Formula & Symmetry & Theory & Volume per atom [Å³ per atom] \\
\hline
MgInZrN$_{3}$ (magnesium indium zirconium nitride) & R3m, rhombohedral & r²SCAN & 14 \\